α-cristobalite SiO2(101) surface with 4.9 OCH3 groups per nm², reaction OMe* + aniline → NHPh* + MeOH, in-plane cell area 1.63 nm², pressure of the gas 10 Pa by transition-state theory on rev-vdW-DF2//r2SCAN+rVV10 (remark: this method missed its lab check on sticking probabilities) → log10 of net reaction events per site per second at 150 °C, disregarding competing reactions -18.7, log10 of net reaction events per site per second at 250 °C, disregarding competing reactions -15.5, log10 of net reaction events per site per second at 350 °C, disregarding competing reactions -13.4, log10 of net reaction events per site per second at 450 °C, disregarding competing reactions -11.8